DFT results

| crystal | space group | case | functional | remark | mean electron effective mass [electron masses] | expt. |
|---|---|---|---|---|---|---|
| SbScO<sub>3</sub> | R3m, No. 160 | - | DFT-PBEsol | - | 0.59 | - |
| mercury(II) molybdate | C2/c, No. 15 | - | vdW-DF | - | 0.82 | - |
| Ba2Si3O8 | P21 | -1.5% biaxial strain in the (001) plane | PBEsol+D3(BJ) | doubtful: the cell isn't fully relaxed | 0.44 | - |
| CsAgGeF<sub>6</sub> | P312, No. 149 | - | PBEsol+D3 | - | 0.63 | - |
| C<sub>7</sub>H<sub>11</sub>NO<sub>5</sub> | P-1, No. 2 | +2% axial strain along [010] at fixed cross-section | DFT-r2SCAN | doubtful | 6.68 | - |
| C<sub>2</sub>H<sub>6</sub>Cd | P2<sub>1</sub>/c, No. 14 | fixed C<sub>2</sub>H<sub>6</sub>Zn cell | rVV10 | doubtful | 0.92 | - |
| WO3 | Pbcn | -3% biaxial strain in the (001) plane | DFT-r2SCAN | doubtful | 0.40 | unstrained WO3 (P21/c): electron mass = 0.9 m_e (298 K, approximate value) |
| Pb<sub>2</sub>CdS<sub>2</sub>Se | C2, No. 5 | - | DFT (LDA) | doubtful: the gap is so narrow that the bands may be inverted | 0.17 | - |
| NiPt3O8 | P-3m1 | +2.25% biaxial strain in the (0001) plane | TASK | doubtful | 3.51 | - |
| CBr<sub>3</sub>F<sub>3</sub>Ge | C2/m, No. 12 | fixed CCl<sub>3</sub>F<sub>3</sub>Ge cell | HSEsol | - | 1.44 | - |
| Na<sub>2</sub>LiCa<sub>6</sub>N<sub>3</sub>S<sub>3</sub> | C2/m, No. 12 | - | DFT-PBEsol | - | 0.43 | - |
| delafossite silver indium oxide | R-3m, No. 166 | (11-20)-plane biaxial strain: -3% | DFT-PBEsol | - | 0.35 | - |